First-principles data

Calculations on Cu on Zn's site in wurtzite ZnO [P63mc] (charge +1, 2 unpaired electrons) with DFT (r2SCAN) yield a Cu–O interatomic distance (3 closest O neighbours) of 1.93 Å and a separation between copper and its 4th closest neighboring oxygen atom of 1.94 Å.